Formula & System & Method & Remark & Optical permittivity perpendicular to c & Optical permittivity along c \\
\hline
wurtzite ZnO with Cd on 8.33% of the cation sites & (0001) film at 0% biaxial strain, one quasi-random Zn44Cd4O48 cell & r2SCAN+rVV10 & this method missed its lab check & 4.59 & 4.64 \\